LaLuAl2O6 (space group R32) by PBE -> ΔEf -3.29 eV per atom
ordered Ga0.375Al0.625As (space group P3m1), P3m1 ordering, 12% unlike pairs by PBE -> ΔEf -0.43 eV per atom
CuPt-ordered Al0.5Ga0.5As by SevenNet-0+D3(BJ) (machine-learned potential) -> ΔEf -0.38 eV per atom
Ga2Al2N3P (space group Pm) by MACE-MPA-0 (machine-learned potential) -> ΔEf -0.70 eV per atom
Mg2Hg2STe3 (space group Pmm2) by WC (remark: doubtful: it includes the strain energy of another functional's geometry) -> ΔEf -0.55 eV per atom
InGa2As2Sb (space group I-4m2) by PET-OMat-S (machine-learned potential) -> ΔEf -0.21 eV per atom
HfTi4V2N7 (space group R3m) by r2SCAN (remark: doubtful: it includes the strain energy of another functional's geometry) -> ΔEf -1.68 eV per atom
AuHg3 (space group P63/mmc) by SevenNet-l3i5 (machine-learned potential) (remark: doubtful: it includes the strain energy of another functional's geometry) -> ΔEf 0.14 eV per atom
CuGe2ZrO5 (space group P3m1) by SevenNet-0 (machine-learned potential) (remark: doubtful: it includes the strain energy of another functional's geometry) -> ΔEf -1.51 eV per atom
TiTaRuAl (space group Pmmm) by RPBE (remark: doubtful: it relaxed to a cell whose proportions differ from the given one's by over 8%) -> ΔEf -0.36 eV per atom
BiSbSe3 (space group C2/m) by r2SCAN+rVV10 (remark: doubtful: it includes the strain energy of another functional's geometry) -> ΔEf -0.32 eV per atom
Ni3Cu3Sn2 (space group Pm) by PET-OMat-S (machine-learned potential) -> ΔEf -0.09 eV per atom
In2GaAs3 (space group P3m1) by r2SCAN (remark: doubtful: it includes the strain energy of another functional's geometry) -> ΔEf -0.39 eV per atom
Be3ZnO3Se (space group Pm) by AM05 -> ΔEf -1.74 eV per atom
Ta2Br (space group C2/m) by LAK (remark: doubtful: it includes the strain energy of another functional's geometry) -> ΔEf 0.16 eV per atom
Al3B5N8 (space group Pmm2) by r2SCAN (remark: doubtful: it includes the strain energy of another functional's geometry) -> ΔEf -0.99 eV per atom